* gas-phase ion-pair formation e⁻ + MoO2Cl(OEt) → MoO2(OEt)⁺ + Cl⁻ + e⁻: ωB97M-V//ωB97X-D3(BJ) (remark: not checked against measurements) thermochemical threshold at 0 K 9.22 eV
* gas-phase dissociation Ir(MeCp)(cod)⁻ → Ir(cod) + MeCp⁻, cod: 1,5-cyclooctadiene: ωB97M-V//ωB97X-D3(BJ) (remark: not checked against measurements; the ion is at best metastable) dissociation energy D_0 2.67 eV
* thermal ALD cycle MoCl4 → purge → SiH4 → purge → H2 → purge for MoSi2 on Si-terminated MoSi2(112) of the tetragonal phase, doses: 10 Pa for 2 s then 100 Pa for 10 s then 100 Pa for 10 s, with 5 s purges: a mean-field microkinetic model on r2SCAN+rVV10//rev-vdW-DF2 (worse than guessing on published processes) (remark: this model missed its lab check; some by-products' volatility is assumed; saturation is unsure, as dense layers rebuild the surface; no growth of MoSi2; that may be false, as this functional puts deposition too far uphill) net number of Mo atoms deposited per unit area per cycle at 200 °C 0.00 atoms/nm², net number of Si atoms deposited per unit area per cycle at 200 °C 0.00 atoms/nm², net number of Mo atoms deposited per unit area per cycle at 300 °C 0.15 atoms/nm², net number of Si atoms deposited per unit area per cycle at 300 °C 0.092 atoms/nm²
* gaseous SiF3(NiPr2), name: (diisopropylamino)trifluorosilane: binary-encounter-Bethe (BEB) theory on Hartree-Fock orbitals with an ωB97M-V threshold (remark: not checked against measurements) total electron ionization cross section at 10 eV 0.133 Å², total electron ionization cross section at 12 eV 0.407 Å², total electron ionization cross section at 15 eV 1.29 Å², total electron ionization cross section at 20 eV 4.99 Å², total electron ionization cross section at 30 eV 12.1 Å², total electron ionization cross section at 50 eV 19.0 Å²
* the reaction CH3C(CH2)NH2* → CH3C(CH)NH2* + H* on Si-terminated CoSi2(111): rev-vdW-DF2 (remark: this method missed its lab check) activation barrier relative to the adsorbed reactant 0.63 eV, transition-state level on the energy profile, with the gas-phase reactant as zero -0.53 eV
* isolated neutral Na–K diatomic system, lowest electronic state found, positive if the K end is positive: scalar-relativistic r2SCAN dipole moment at a separation of 0.4 Å -0.07 D, dipole moment at a separation of 0.45 Å 0.58 D, dipole moment at a separation of 0.5 Å 0.60 D, dipole moment at a separation of 0.6 Å 0.45 D, dipole moment at a separation of 0.7 Å 1.06 D, dipole moment at a separation of 0.8 Å 3.10 D
* SiO2(101) (α-cristobalite, single SiOH: 4.9 nm⁻²), Hf atom (in C10H12HfLaO3; bonded to 3 O, and to 2 O of the surface) of the adsorbed product of the step Hf-O-H* + LaCp3 → Hf-O-La(C5H5)2* + CpH (earlier: HfCl4 binds at O-H and loses Cl as HCl, then H2O replaces the grafted group's Cl with OH, releasing HCl (three times)), coverage 0.61 per nm²: PBEsol ΔSCF on r2SCAN+rVV10 geometries (remark: not checked against measurements; the product may have lower forms; less sure, as electrons probably drifted into a level that the hole pulls down; less sure for a transition metal in a compound) Hf 4f7/2 binding energy shift relative to Hf bonded to 4 Cl in gas-phase HfCl4 -1.74 eV
* bare TiN(100), ordered monolayer of the phosphonic acid C10H6F17O3P (R-PO(OH)2 → RPO3* + H2, R = 1H,1H,2H,2H-perfluorodecyl), 3.2 molecules per nm², 2 per cell: r2SCAN+rVV10 on rev-vdW-DF2 geometries (remark: not checked against measurements) SAM formation energy per molecule vs the unfunctionalized surface and gas-phase precursor (negative if exothermic) -4.27 eV, substrate work function before coating 2.79 eV